Calculated properties

With r²SCAN, we obtain for Ag6CrF12 [#148] an rms atomic displacement of silver per Cartesian direction at 0 K of 0.046 Å, an rms atomic displacement of chromium per Cartesian direction at 0 K of 0.043 Å and an rms atomic displacement of fluorine per Cartesian direction at 0 K of 0.076 Å.